Task: estimate the DD-r2SCANH result for SnCs2Br2Cl4 in I4/mmm, tetragonal (remark: doubtful).
Answer: calculated width of the largest electronic gap close to EF 4.972 eV

Q: What does DFT (PBEsol) give for a neutral vacancy on the ruthenium sublattice (next to 6 Hf and 6 Ru) in RuWHfC in P-6m2, hexagonal (32-atom supercell, referenced to the pure elements)?
A: The formation energy E_f is 2.26 eV.

Task: estimate the HSE06 hybrid DFT result for the neutral oxygen interstitial in AlSc5N6 in P-3m1, trigonal (48-atom supercell, referenced to the pure elements) (remark: doubtful: it includes the strain energy of another functional's geometry).
Answer: formation energy E_f 0.76 eV

Q: What does SOGGA give for kagome-staircase nickel orthovanadate (remark: doubtful: it includes the strain energy of another functional's geometry)?
A: The ΔHf is -1.59 eV/atom.

Task: estimate the HSE06 hybrid DFT result for a neutral Fe vacancy in ZrTi3Fe4 in P4/mmm (32-atom cell, from the pure elements) (remark: doubtful: it includes the strain energy of another functional's geometry).
Answer: formation energy E_f 1.18 eV

Task: estimate the r2SCAN meta-GGA result for Ta substituting for Ir in IrAl3 in P63/mmc (12.5% Ta).
Answer: N(E) within ~0.4 eV of EF 0.159 states/eV per atom

Q: What does optB86b-vdW give for the (001) surface of Ca5Se4Te in I4/m (11.9 Å film)?
A: The electron affinity is 2.84 eV.

Q: What does DFT (PBEsol) give for an InCuAg4(11-20) slab in P3m1, trigonal (5.9 Å thick)?
A: The calculated bandgap energy is 0.00 eV.

Q: What does DFT (PBEsol) give for Zn2HgCdS4 in I-4, tetragonal?
A: The volumetric mass density is 5.408 g/cm^3, the average nearest-neighbour interatomic distance is 2.377 Å, the cell parameter a is 5.631 Å, the c is 11.08 Å, the average distance between Hg and its 4 nearest neighbours is 2.545 Å and the average distance between Cd and its 4 nearest neighbours is 2.522 Å.

Task: estimate the HSE06 hybrid DFT result for an Al5Ni3PtRu(110) slab in P4mm, tetragonal (4.2 Å thick).
Answer: work function 4.83 eV

Q: What does HSE06+D3 give for Au2MgF8 in C2/m, monoclinic?
A: The calculated bandgap energy is 3.80 eV.

Task: estimate the DFT (PBEsol) result for a Ru5WSc4(101) slab in P4/mmm, tetragonal (12.3 Å thick).
Answer: work function 3.55 eV

Task: estimate the HSE06 hybrid DFT result for a CaSr2P4(010) slab in Fdd2, orthorhombic (8.6 Å thick).
Answer: average nearest-neighbour interatomic distance 2.556 Å, vertical distance between the film's topmost and bottommost nuclei 7.087 Å and shortest interatomic distance d_min 2.209 Å

Task: estimate the HISS result for a SrGeOSe2(100) slab in P2_12_12_1, orthorhombic (4.6 Å thick).
Answer: electron affinity 2.69 eV

Task: estimate the HSE06 hybrid DFT result for an AuTi4C2As(11-20) slab in P-6m2, hexagonal (6.2 Å thick).
Answer: work function 3.83 eV

Q: What does r2SCAN+rVV10 give for a CaH2PbO2Br2(010) slab in Cm, monoclinic (5.8 Å thick)?
A: The calculated bandgap energy is 3.58 eV.